Simulation summary

In3Ga2AlN6 [P3m1] / DFT-PBEsol / lowest optical-branch frequency at the BZ center (negative for an imaginary mode): 52.97 cm-1 / direction-averaged lattice contribution to the thermal conductivity at room temperature: 50.33 W/mK / κph(300 K) perpendicular to the c axis: 63.07 W/mK / mean phonon thermal conductivity κph at room temperature, excluding phonon-isotope scattering: 52.00 W/mK